Calculated properties

NaHg2 (P6/mmm)
functional: r²SCAN
bulk modulus K: 29 GPa

EuCuSeF (P4/nmm)
functional: r²SCAN+U, with Eu²⁺ and U = 5 eV
r2SCAN+U energy of the lowest unoccupied 4f state: 9.9 eV
r2SCAN+U energy of the highest occupied 4f state: -0.8 eV

epsilon-FeO(OH) (Pmn21), transition: Néel
functional: r²SCAN+U fit to orders, mean field
molecular-field Néel point (fit to ordered spin states): 669 K

TmCuSn (P6_3mc)
functional: PBE
remark: 4f moments left out
total magnetic moment per atom: 0.0 μ_B/atom